First-principles data

Sr4Pb3SnTe8 (R-3m) was studied in r2SCAN+rVV10, where its electrons per atom (filled shells, Pb 6s) equals 2.0, its band centre from the valence band top (filled shells, Pb 6s) equals -7.37 eV, its electrons per atom (filled shells, Pb 6p) equals 1.7, its electrons per atom (filled shells, Sn 5s) equals 2.0, its band centre from the valence band top (filled shells, Sn 5s) equals -5.47 eV and its electrons per atom (filled shells, Sn 5p) equals 1.8.

the potassium dysprosium uranium sulfide K3Dy3US8 (R-3m, rhombohedral) was studied in r2SCAN+rVV10 shifted to the HSE06 gap, where its refractive index at long wavelengths equals 2.07, its electronic permittivity equals 4.27, its refractive index at 589 nm equals 2.14, its birefringence at long wavelengths equals 0.144, its birefringence at 589 nm equals 0.182 and its onset of direct absorption at 1 per μm equals 2.77 eV.

β-SnLi (I41/amd, tetragonal) was studied in r²SCAN, where its bulk modulus equals 39 GPa.

Within r²SCAN, intermetallic Sc2HfRh (Cmcm, orthorhombic) is found to have a states at the Fermi level per eV per atom of its element (Sc 3d) of 0.80, a states at the Fermi level per eV per atom of its element (Hf 5d) of 0.93 and a states at the Fermi level per eV per atom of its element (Rh 4d) of 0.27.